First-principles data

Sc2Mg3Cu2 (space group Cmmm), neutral Sc vacancy, Sc-rich | r2SCAN meta-GGA (remark: ends as Mg on Sc's site beside a vacancy of Mg) | change in net magnetisation 0.0 μB
Fe3Al (space group I4/mmm) | r2SCAN meta-GGA | single-crystal elastic constant C66 30.6 GPa
rhombohedral calcium scandium titanium oxide CaSc$_2$TiO$_6$ (space group R3, rhombohedral), La-on-Ca substitution (La$_\text{Ca}$), in the growth that favours it most | r2SCAN with HSE06 band edges (remark: further charges may be stable) | defect formation energy at mid-gap -0.57 eV
NaAg2IrCl8 (space group P2/m) | r2SCAN+rVV10 | principal EFG component V$_{zz}$ at the Ir site 7.47 ×10²¹ V/m² | Ir-site field-gradient asymmetry parameter 0.10 | absolute value of the nuclear quadrupole coupling constant of iridium 147 MHz | frequency of the uppermost Ir NQR line 73.8 MHz
orthorhombic Yb(OH)$_2$Cl (space group Pnma, orthorhombic), at 300 K | r2SCAN+rVV10 | percent 4-phonon contribution to τ⁻¹ of heat-carrying phonons 6 | coherences' conductivity κ$_C$ as a percentage of total lattice thermal conductivity 4
monoclinic cobalt gold antimonide CoAuSb$_6$ (space group C2/m, monoclinic), 197Au Mössbauer parameters | r2SCAN+rVV10 | Au Mössbauer ΔE$_Q$ 0.30 mm/s | principal EFG component V$_{zz}$ at the Au site 2.68 ×10²¹ V/m² | Au-site field-gradient asymmetry parameter 0.60
monoclinic thallium zirconium sulfide Tl$_2$ZrS$_3$ (space group P2$_1$/m, monoclinic) | HSE06+SOC | intrinsic thermopower along the most conductive direction at 600 K 888 uV/K | intrinsic Seebeck coefficient along the second most conductive axis at 600 K -628 uV/K | thermoelectric power of the undoped crystal along its least conducting principal axis at 600 K -4 uV/K
orthorhombic rubidium sodium nickel phosphide RbNaNiP$_2$ (space group Cmcm, orthorhombic) | r2SCAN shifted to the HSE06 gap | 589 nm absorption coefficient due to k-conserving transitions 5.9 per μm | ideal solar cell efficiency for a 0.5 μm thick absorber with direct absorption only 21.4 %
hexagonal Nb$_4$AuC$_2$Se (space group P-6m2, hexagonal) | r2SCAN meta-GGA | principal EFG component V$_{zz}$ at the Au site -34.9 ×10²¹ V/m² | Au-site field-gradient asymmetry parameter 0.00 | absolute value of the nuclear quadrupole coupling constant of gold 461 MHz | frequency of the uppermost Au NQR line 231 MHz | principal EFG component V$_{zz}$ at the C site 0.16 ×10²¹ V/m²
SnSe$_{0.1}$Te$_{0.9}$ (space group Pnma, orthorhombic), random solid solution | HSE06 hybrid DFT | calculated minimum direct energy gap 1.03 eV
rhombohedral intermetallic Sr$_2$Au$_6$Al$_3$ (space group R-3c, rhombohedral) | r2SCAN meta-GGA | principal EFG component V$_{zz}$ at the Au site 22.1 ×10²¹ V/m² | Au-site field-gradient asymmetry parameter 0.65
LaIr4Zn8 (space group I4/mmm) | r2SCAN meta-GGA | principal EFG component V$_{zz}$ at the Ir site -29.3 ×10²¹ V/m² | Ir-site field-gradient asymmetry parameter 0.26
LaAuSbS (space group R-3m), 197Au Mössbauer spectrum | r2SCAN+rVV10 | Au Mössbauer ΔE$_Q$ 2.09 mm/s | principal EFG component V$_{zz}$ at the Au site 19.7 ×10²¹ V/m² | Au-site field-gradient asymmetry parameter 0.00
orthorhombic potassium lithium vanadium arsenide K$_2$LiVAs$_2$ (space group Ibam, orthorhombic) | r2SCAN+SOC | m$_{orb}$(As) for M ∥ c 0.004 μB | orbital contribution to the As magnetic moment with spins oriented along the a axis 0.004 μB
Cu3ZnF8 (space group P1) | r2SCAN meta-GGA | electron density-of-states effective mass 12 m_e | effective density of states in the conduction band at 300 K 1.1e+21 cm⁻³ | energy separation to the next conduction band of the same spin 0.01 eV | hole effective mass m$_h$* 15 m_e | m$_h$* (DOS) 11 m_e | hole effective density of states (Nv) at 300 K 9.6e+20 cm⁻³
rhombohedral intermetallic La$_2$RhIr$_3$ (space group R-3m, rhombohedral) | r2SCAN meta-GGA | principal EFG component V$_{zz}$ at the Ir site -25.1 ×10²¹ V/m² | Ir-site field-gradient asymmetry parameter 0.13 | absolute value of the nuclear quadrupole coupling constant of iridium 495 MHz | frequency of the uppermost Ir NQR line 248 MHz